Calculated properties

the aqueous conversion of [Co(NO3)(OH)(H2O)4] (octahedral, quartet, ligand bound by 1 O) to [Co(NO3)(OH)(H2O)3] (octahedral, quartet, ligand bound by 2 O), balanced by liquid water; ligand, in any protonation state: nitrate
functional: r²SCAN-D4/SMD//B3LYP-D4 with no outer waters
remark: not checked against measurements
standard Gibbs energy change at 25 °C: -6.2 kJ/mol

copper [Fm3̄m], pair of substitutional Mo and P atoms on the Cu sublattice, 108-site cell, d_pair = 2.43 Å, site-to-site distance 2.53 Å, 4 host neighbors in common
functional: r2SCAN meta-GGA
shortest P-Cu distance: 2.48 Å
displacement of P off the lattice site: 0.03 Å

Si(CH₃)₂(OH) on the (110) surface of molybdenum
functional: rev-vdW-DF2
net Bader charge on the adsorbate: -0.34 e
work function change on adsorption (one adsorbate per 1.12 nm²): -0.71 eV
highest harmonic wavenumber of the adsorbate: 3614 cm-1

indium zinc oxide (amorphous, 2 In per 1 Zn), Zn atom (bonded to 4 O; to 5 O without the defect; 3.92 Å from the defect) at an O vacancy (charge +2; the missing O was bonded to 3 In; nearest metals In at 2.1 Å, In at 2.6 Å, In at 3.4 Å, In at 3.5 Å and In at 3.5 Å)
functional: r2SCAN meta-GGA
remark: such values missed their lab check; a learned potential made the glass
quadrupole coupling C_Q of ⁶⁷Zn: 14.9 MHz
field-gradient asymmetry η: 0.10

cyclo[CH(O)CH₂CH₂CHCHCH]* → chd* + O* on Rh(111), chd: 1,3-cyclohexadiene
functional: rev-vdW-DF2
O-C distance in the transition state (breaking bond): 2.02 Å
magnitude of the transition state's imaginary frequency (rigid slab): 394 cm-1
net Bader charge on the adsorbate in the transition state: -0.60 e
zero-point correction to the forward barrier: -0.08 eV

amorphous InGaZnO4 (cooled at 270 K/ps), In atom (with a share of the trapped electrons; neighbours O at 2.14, 2.23, 2.24, 2.38 and 2.63 Å; nearest metal In at 2.80 Å; 5.23 Å from the defect) at an O vacancy holding one H (charge -1; as H on metal; the missing O was bonded to 2 In and 2 Ga; nearest metals Ga at 1.8 Å, Ga at 2.3 Å, In at 2.5 Å, Zn at 3.4 Å and In at 3.5 Å)
functional: r2SCAN meta-GGA
remark: not checked against measurements; a learned potential made the glass; the structure isn't a minimum in HSE06; it may ionize in a larger cell; metals trap two of the electrons, and in HSE06 such forms are almost never as stable as charge +1; includes a lasting rearrangement of the glass; without the cell's charged background, about 0.2 eV higher per unit of positive charge; with the core hole its sign may differ
initial-state In 1s binding-energy shift (relative to its element's mean in the defect-free film): 0.38 eV
initial-state In 1s binding-energy shift (relative to the same atom without the defect): -0.12 eV

Ag_6 on unpassivated Si(100) p(2×2) (buckled-dimer reconstruction), no reaction with the surface
functional: rev-vdW-DF2
remark: the same calculation in r2SCAN+rVV10 missed its lab check
energy of the heaped or upright form less the flat-lying form: 0.70 eV

amorphous HfO2, one H2 molecule, at one cell's bottleneck, centred 1.46 Å from the nearest atom of the undisturbed glass, closest contact H to O 1.70 Å
functional: r²SCAN+rVV10
remark: not checked against measurements; a learned potential made the glass; bonds of the glass change; for the intact gas, which may also react with the glass; the gas reacts beyond the saddle; a lower path may be missing
barrier to permeation (highest point of the easiest path through the glass, relative to the free gas): 2.53 eV
barrier to diffusion (highest point of the easiest path through the glass, relative to the lowest site): 1.94 eV
zero-point correction to the barrier to permeation: 0.21 eV

the gas-phase protolysis SiH2Cl2 + (CH3)3CNH2 → SiH2ClNHC(CH3)3 + HCl
functional: transition-state theory with Eckart tunneling on CCSD(T)//ωB97X-D3(BJ)
remark: the same calculation in ωB97M-V missed its lab check on rates
log10 of the rate constant in cm³ molecule⁻¹ s⁻¹ (100 °C, high-pressure limit): -18.1
log10 of the rate constant in cm³ molecule⁻¹ s⁻¹ (200 °C, high-pressure limit): -17.5
log10 of the rate constant in cm³ molecule⁻¹ s⁻¹ (300 °C, high-pressure limit): -17.1
log10 of the rate constant in cm³ molecule⁻¹ s⁻¹ (400 °C, high-pressure limit): -16.8

process HF + SiH(OH)₂(NHSiH₃) → SiH₃(NH₂) + SiHF(OH)₂ in the aqueous phase, purely implicit solvation in pure water, undissociated molecules at 1 M
functional: r²SCAN-D4/SMD//B3LYP-D4
remark: checked against only a few measurements; the continuum hydrates HF too weakly
Gibbs energy of reaction at 25 °C: -76.9 kJ/mol

the gas-phase dissociative electron attachment e⁻ + InH(NEtMe) → In(NEtMe)⁻ + H
functional: PBE0-D3(BJ)//ωB97X-D3(BJ)
remark: not checked against measurements
thermochemical threshold energy at 0 K: 0.85 eV

MoOCl₄ on am-Al₂O₃ with a surface OH concentration of 7.2×10¹⁴ cm⁻², molecular adsorbate, areal density 0.90 nm⁻²
functional: r²SCAN+rVV10
remark: not checked against measurements; one small patch, and a learned potential made the glass; the surface is metastable, as it has a lower form
adsorption energy (negative if bound): -1.60 eV

Al [Fm-3m], Pt migration by the vacancy mechanism, path: the lowest for long-range travel, on Al's site, paired with a vacancy of Al
functional: RPBE
migration barrier: 0.90 eV

the reaction Ru(dmbd)* → Ru* + dmbd* on Ru(0001), dmbd: 2,3-dimethylbutadiene
functional: r²SCAN+rVV10//rev-vdW-DF2
remark: this method puts whole depositions too far uphill
reaction energy (each species adsorbed separately): -0.24 eV

aqueous conversion of [Co(NH2OH)2(H2O)4]²⁺ (octahedral, quartet, ligand bound by 1 O on N and 1 amine N, protonated at O on N and amine N) to [Co(NH2OH)2(H2O)3]²⁺ (square pyramidal, quartet, ligand bound by 1 O on N and 1 amine N, protonated at O on N and amine N), balanced by liquid water; ligand, in any protonation state: hydroxylamine
functional: ωB97M-V/SMD//B3LYP-D4 with no outer waters
remark: not checked against measurements
standard Gibbs energy change at 25 °C: 24.5 kJ/mol

(0001)-cut slab of B4 (wurtzite, P63mc) GaN with 2 cationic layers and vacuum on both sides, 2×2 slab, F⁻ on the positive side and H⁺ on the negative side, each at a coverage of 3 per 35 Å²
functional: r²SCAN+rVV10
remark: not checked against measurements; rough, as the bare film leaves this phase
energy change from the bare film (per pair of charges put on the faces, taking up HF, negative if favorable): -2.003 eV

gas-phase reaction SiCl3(OiPr) → SiCl3(OH) + propene
functional: PBE0-D3(BJ)
remark: not checked against measurements
reaction enthalpy at 298 K: 76.6 kJ/mol
reaction entropy at 298 K and 1 bar: 184 J/(mol K)

aqueous reaction Si(NHSiH₃)(NH₂)₂-NH₂ + F⁻ (Si–N cleavage, SiN_x cluster model), explicit solvation by 3 further H2O, 1 mol dm⁻³ etchant, by an associative mechanism
functional: PBE0-D3(BJ)/SMD//B3LYP-D4
remark: this method missed its lab check; the change with temperature is unreliable; ωB97M-V's Si-N barriers are far below those from measured etch rates
log10 of the Eyring rate per bond in s⁻¹ (80 °C, 1 mol/L of etchant): 0.6

amorphous SiO₂ film surface with an areal OH density of 4.1/nm², reaction [CH3O3S]* + Ru(tmm)(CO)3 → [CH3O3S]Ru(tmm)(CO)2* + CO (Ru(tmm)(CO)3 = tricarbonyl(trimethylenemethane)ruthenium) at a full inhibitor layer of methanesulfonic acid (bound by MeSO3H + OH* → CH3SO3* + H2O; 3.4 per nm²), less one molecule per cell,, slab cell with a surface area of 1.45 nm²
functional: r²SCAN+rVV10
remark: not checked against measurements; an unconfirmed saddle; one patch of a glass that a learned potential made; the slab has a lower form
transition-state energy (relative to the separated reactants): 1.25 eV
activation barrier (from the adsorbed state): 2.09 eV

polar orthorhombic (Pca21) HfO2 with Sn on 6.25% of the cation sites and uncompensated vacancies on 3.12% of the O sites, stress-free, one quasi-random Hf30Sn2O62 cell
functional: HSE06 hybrid DFT
remark: not checked against measurements
Hill bulk modulus: 190 GPa
Hill shear modulus: 105 GPa

SiO2 on Si(001) under 1.5% biaxial tension, Si atom (bonded to 4 Si at 2.35 to 2.37 Å; 2.6 Å from the defect's centre; 8.7 Å into the Si from the interface) at interstitial H (charge -1; 8.8 Å into the Si from the interface) in a stack
functional: r²SCAN ΔSCF on HSE06 geometries
remark: atoms' shifts narrowly missed their lab check; one small model of the interface; the frozen core made Si's shifts 12% too large in test molecules
core-level Si 2p binding-energy shift (relative to the mean line inside the Si without the defect): -0.61 eV

trisilicon tetranitride [P6₃/m], β-Si₃N₄ type, under purely uniaxial compressive stress along [0001]
functional: r2SCAN meta-GGA
remark: past the first instability in r2SCAN
transverse strain (along [2-1-10], at 12% compressive strain): 2.0 %
transverse strain (along [2-1-10], at 14% compressive strain): 2.3 %
transverse strain (along [2-1-10], at 16% compressive strain): 2.6 %
transverse strain (along [2-1-10], at 18% compressive strain): 2.9 %
transverse strain (along [2-1-10], at 20% compressive strain): 3.0 %
transverse strain (along [2-1-10], at 22% compressive strain): 3.4 %

first transition state in the aqueous cleavage of the Si-O bond of SiH3-OSiH3 (a cluster model of hydrogen silsesquioxane) by HF2⁻, 3 further explicit waters, etchant at 1 mol/L, associative path; at this point: Si-F forms and 2 H transfers
functional: B3LYP-D4/C-PCM
Si-O distance (bond to the leaving group): 1.684 Å
magnitude of the imaginary frequency: 131 cm-1
Si-F distance (forming bond): 2.184 Å
angle between the forming bond and the bond to the leaving group: 82 degrees

antipolar orthorhombic (Pbca) Hf0.5Zr0.5O2 with Gd on 12.5% of the cation sites, Ge on 6.25% of the cation sites and compensating vacancies on 3.12% of the O sites, stress-free, one quasi-random Hf13Zr13Gd4Ge2O62 cell
functional: r²SCAN+rVV10
volume per cation site: 33.94 Å³

Pt (111), bare, reaction Hf(OtBu)4 → Hf(OtBu)3* + OtBu* (Hf(OtBu)4 = tetrakis(tert-butoxo)hafnium), slab cell with a surface area of 1.67 nm²
functional: rev-vdW-DF2//r²SCAN+rVV10
remark: r2SCAN+rVV10 missed its lab check on barriers; its electronic state is in doubt; the saddle may be that of another motion
activation barrier (from the adsorbed state): 0.82 eV
transition-state energy (relative to the separated reactants): -1.12 eV

interstitial H near the interface of pseudomorphic Si on Si0.75Ge0.25(001), bonded to 2 Si (charge +1) or 1 Si (charge -1), 1.3 Å into Si from interface 1
functional: HSE06 hybrid DFT
remark: one site in one model; shallow levels aren't counted
stable charge with the Fermi level at the VBM of Si0.75Ge0.25: 1 e
stable charge with the Fermi level at the CBM of Si0.75Ge0.25: -1 e

polar o-Hf₀.₅Zr₀.₅O₂ with 3.12% of the cations replaced by Ca and 1.56% of the O sites left vacant as compensation, -2% biaxially strained (111) film, disorder represented by a single Zr₁₆Hf₁₅CaO₆₃ SQS, concerted polarization flip via Pbcm as the oxygens pass between cations from one side of their plane to the other
functional: r2SCAN meta-GGA
remark: not checked against measurements
switching barrier: 148.3 meV per formula unit
energy of the reversed state relative to the start, with the dopants left in place: 2.0 meV per formula unit
spontaneous polarization (half the charge switched along c): 65.7 μC/cm²

aluminium nitride, O_N-v_N pair, charge -1, spin 1/2, about Cs symmetry, nucleus: Al with 4 N at 1.88 to 1.91 Å, 3.44 Å from the atom with the most spin, mean of 2 alike
functional: r²SCAN on HSE06 geometries
remark: the isotropic part lacks core polarization
isotropic ²⁷Al hyperfine coupling a: 16.0 MHz
axial ²⁷Al hyperfine coupling b (A∥ = a + 2b): 1.14 MHz

amorphous In-Ga-Zn oxide (In:Ga:Zn = 2:1:1), O atom (bonded to 1 Ga and 2 Zn; 2.37 Å from the defect) at interstitial H (charge -1; as H on metal; nearest metals In at 1.7 Å, Zn at 2.3 Å, Ga at 3.0 Å, In at 3.4 Å and In at 3.4 Å)
functional: LAK on r²SCAN geometries
remark: such values missed their lab check; a learned potential made the glass; usually not the lowest form at this charge
quadrupole coupling C_Q of ¹⁷O: 6.03 MHz

titanium trialuminide [I4/mmm], Tiᵢ, D0_22 structure
functional: DFT (PBEsol)
remark: not checked against measurements; its lowest form is Ti on Al's site plus Al interstitial
effective formation energy (stoichiometric crystal at 300 °C): 3.57 eV
binding energy (positive if they attract) (Ti on Al's site and Al interstitial): 0.04 eV

gas-phase reaction MnCp(CO)2(NH3) → MnCp(CO)2 + NH3
functional: a collision-limit estimate on r²SCAN-D4//PBE0-D3(BJ)
remark: not checked against measurements; a ground state's spin is unsure
log10 of an upper bound on the high-pressure rate constant in s⁻¹ (200 °C): 6.0
log10 of an upper bound on the high-pressure rate constant in s⁻¹ (300 °C): 8.3
log10 of an upper bound on the high-pressure rate constant in s⁻¹ (400 °C): 9.8

amorphous Ga₂O₃, Ga atom (neighbours O at 1.87, 1.87 and 1.87 Å; H at 1.64 Å; nearest metal Ga at 3.09 Å; 1.64 Å from the defect) at an O vacancy holding one H (charge 0; as H on metal; the missing O was bonded to 3 Ga; nearest metals Ga at 1.8 Å, Ga at 2.2 Å, Ga at 2.2 Å, Ga at 3.0 Å and Ga at 3.2 Å)
functional: LAK on r²SCAN geometries
remark: not checked against measurements; a learned potential made the glass; the isotropic part lacks core polarization; this form is never the stable one in HSE06
isotropic ⁶⁹Ga hyperfine coupling: 1285 MHz
principal ⁶⁹Ga hyperfine value (smallest in size): 1250 MHz
principal ⁶⁹Ga hyperfine value (middle in size): 1252 MHz
principal ⁶⁹Ga hyperfine value (largest in size): 1353 MHz